{"compound": "GeTe", "space_group": "P63mc", "method": "Boltzmann transport at a constant relaxation time (r²SCAN's bands fitted to HSE06's, with spin-orbit coupling)", "power factor S²σ at optimal electron doping at 300 K for a relaxation time of 10 fs [μW/(cm K²)]": 11.6, "maximum n-type power factor along the best axis at 300 K (τ = 10 fs) [μW/(cm K²)]": 13.9, "thermopower of the undoped material at 300 K [uV/K]": -75, "n-type conductivity mass at 300 K and a doping level of 10²⁰ cm⁻³ [m0]": 0.25, "n-type Seebeck coefficient S (CRTA, n = 10²⁰ cm⁻³, T = 300 K) [uV/K]": -96, "conductivity effective mass at a hole concentration of 10²⁰ cm⁻³ and 300 K [m0]": 0.29}
{"compound": "AlSi6As", "space_group": "P3m1", "method": "Boltzmann transport at a constant relaxation time (r²SCAN's bands fitted to HSE06's, with spin-orbit coupling)", "power factor S²σ at optimal electron doping at 300 K for a relaxation time of 10 fs [μW/(cm K²)]": 11.5, "maximum n-type power factor along the best axis at 300 K (τ = 10 fs) [μW/(cm K²)]": 17.3, "peak thermoelectric power factor (PF) for holes at 300 K with a constant relaxation time of 10 fs [μW/(cm K²)]": 5.1, "maximum p-type power factor along the best axis at 300 K (τ = 10 fs) [μW/(cm K²)]": 8.0, "thermopower of the undoped material at 300 K [uV/K]": -226, "n-type conductivity mass at 300 K and a doping level of 10²⁰ cm⁻³ [m0]": 0.37}
{"compound": "AuAt", "space_group": "F-43m", "method": "Boltzmann transport at a constant relaxation time (r²SCAN's bands fitted to HSE06's, with spin-orbit coupling)", "power factor S²σ at optimal electron doping at 300 K for a relaxation time of 10 fs [μW/(cm K²)]": 1.7, "maximum n-type power factor along the best axis at 300 K (τ = 10 fs) [μW/(cm K²)]": 1.7, "peak thermoelectric power factor (PF) for holes at 300 K with a constant relaxation time of 10 fs [μW/(cm K²)]": 3.3, "maximum p-type power factor along the best axis at 300 K (τ = 10 fs) [μW/(cm K²)]": 3.3, "thermopower of the undoped material at 300 K [uV/K]": -4, "n-type conductivity mass at 300 K and a doping level of 10²⁰ cm⁻³ [m0]": 0.33}
{"compound": "AuBr (gold(I) bromide)", "space_group": "F-43m", "method": "Boltzmann transport at a constant relaxation time (r²SCAN's bands fitted to HSE06's, with spin-orbit coupling)", "power factor S²σ at optimal electron doping at 300 K for a relaxation time of 10 fs [μW/(cm K²)]": 1.3, "maximum n-type power factor along the best axis at 300 K (τ = 10 fs) [μW/(cm K²)]": 1.3, "peak thermoelectric power factor (PF) for holes at 300 K with a constant relaxation time of 10 fs [μW/(cm K²)]": 12.0, "maximum p-type power factor along the best axis at 300 K (τ = 10 fs) [μW/(cm K²)]": 12.0, "n-type conductivity mass at 300 K and a doping level of 10²⁰ cm⁻³ [m0]": 0.24, "n-type Seebeck coefficient S (CRTA, n = 10²⁰ cm⁻³, T = 300 K) [uV/K]": -24}
{"compound": "Ag2GeTe3", "space_group": "Cc", "method": "Boltzmann transport at a constant relaxation time (r²SCAN's bands fitted to HSE06's, with spin-orbit coupling)", "power factor S²σ at optimal electron doping at 300 K for a relaxation time of 10 fs [μW/(cm K²)]": 0.9, "maximum n-type power factor along the best axis at 300 K (τ = 10 fs) [μW/(cm K²)]": 1.1, "peak thermoelectric power factor (PF) for holes at 300 K with a constant relaxation time of 10 fs [μW/(cm K²)]": 5.1, "maximum p-type power factor along the best axis at 300 K (τ = 10 fs) [μW/(cm K²)]": 7.7, "n-type conductivity mass at 300 K and a doping level of 10²⁰ cm⁻³ [m0]": 0.37, "n-type Seebeck coefficient S (CRTA, n = 10²⁰ cm⁻³, T = 300 K) [uV/K]": -70}
{"compound": "tetragonal indium monotelluride", "method": "Boltzmann transport at a constant relaxation time (r²SCAN's bands fitted to HSE06's, with spin-orbit coupling)", "power factor S²σ at optimal electron doping at 300 K for a relaxation time of 10 fs [μW/(cm K²)]": 11.0, "maximum n-type power factor along the best axis at 300 K (τ = 10 fs) [μW/(cm K²)]": 11.4, "peak thermoelectric power factor (PF) for holes at 300 K with a constant relaxation time of 10 fs [μW/(cm K²)]": 3.6, "maximum p-type power factor along the best axis at 300 K (τ = 10 fs) [μW/(cm K²)]": 5.0, "thermopower of the undoped material at 300 K [uV/K]": -86, "n-type conductivity mass at 300 K and a doping level of 10²⁰ cm⁻³ [m0]": 0.27}